lithium hexahydridoplatinate(IV) (Fm-3m, No. 225), Bi-for-Pt substitution, 1 out of 8 by HSE06 hybrid DFT -> energy of substitution 8.03 eV
In5Sn2 (C2/m, No. 12) by DFT (PBEsol) -> mean atomic volume 25.9 Å3/atom
In5AlP3As3 (P1, No. 1), neutral In vacancy (site 3 of 5), 24-atom supercell, referenced to the pure elements by MACE-MPA-0 (machine-learned potential) -> formation energy 3.00 eV
lithium superoxide (Pbca, No. 61) by HSE06 hybrid DFT (remark: doubtful: it includes the strain energy of another functional's geometry) -> E_f -0.82 eV atom⁻¹
Nb4AlB (P4/mcc, No. 124), neutral N interstitial, 24-atom supercell, referenced to the pure elements by HSE06 hybrid DFT (remark: doubtful: it includes the strain energy of another functional's geometry) -> formation energy -0.85 eV
Pt2Al3 (P-3m1, No. 164), Bi-for-Pt substitution, 1 out of 12 by r2SCAN+SOC -> energy of substitution 5.56 eV
Ba4SO3 (P-43m, No. 215) by AM05 -> isotropic shear modulus μ (Hill approximation) 6.48 GPa, E_VRH 18.59 GPa, largest normal-mode wavenumber at the simulation cell's Brillouin-zone center 349.0 cm⁻¹, ΔE_mix vs. F-43m BaO and F-43m BaS 51.29 meV atom⁻¹, Poisson's ratio (Voigt–Reuss–Hill average) 0.434, longitudinal sound velocity vl (polycrystalline) 3.518 km s⁻¹
IrBiO4 (P-1), neutral Bi vacancy, 36-atom cell by DFT (PBEsol) -> average DOS within approximately ±0.4 eV of the Fermi level 0.629 states/eV per atom
MgLaAu2Zn2 (P-3m1), (10-10) surface, 11.6 Å film by AM05 -> average DOS within approximately ±0.2 eV of the Fermi level 0.644 states/eV per atom
BaCa2Mg9 (R-3m), Ti substituting for Ca, 25% Ti by DFT-LDA -> average DOS within approximately ±0.4 eV of the Fermi level 0.732 states/eV per atom, near-EF spin polarization 10.85 %, total magnetic moment per cell 2.658 μB, highest spin magnetic moment among all atomic sites 1.922 μB
(010) ordered Mg0.5Zn0.5Se surface (Pmc2_1, No. 26), 7.1 Å thick film by HSEsol (remark: doubtful: it includes the strain energy of another functional's geometry) -> surface formation energy 0.47 J/m2
MgCN2 (R-3m), (11-20) surface, 8.2 Å film by r2SCAN meta-GGA -> surface formation energy 0.81 J/m2
Y2C3N6 (C2/m), As substituting for N (site 2 of 3), 16.7% As by LAK -> calculated maximum gap around the Fermi energy 1.642 eV, calculated energy of the lowest unoccupied state relative to the highest occupied state 1.642 eV
MoRu2Ni2 (I4mm, No. 107), W-for-Mo substitution, 1 out of 5 by DFT (PBEsol) -> energy of substitution 0.09 eV
Co6Cu (C2/m, No. 12) by DFT (PBEsol) -> average DOS within approximately ±0.4 eV of the Fermi level 1.044 states/eV per atom, near-EF spin polarization -63.43 %, highest spin magnetic moment among all atomic sites 1.656 μB
cubic Hf3N4 (I-43d), Zn substituting for Hf, 16.7% Zn by r2SCAN meta-GGA -> a-axis lattice constant 6.693 angstrom, average distance from the impurity site to the 8 nearest atoms 2.379 angstrom, ΔV/V (per-atom volumes) -0.698 %